{"formula": "Ga₄SbAs₃", "sg": "P-43m", "xc": "PET-OMat-S (machine-learned potential)", "bulk modulus [GPa]": 54}
{"formula": "InGaAl5PAs6", "sg": "Cm", "xc": "GFN1-xTB (tight binding)", "bulk modulus [GPa]": 64}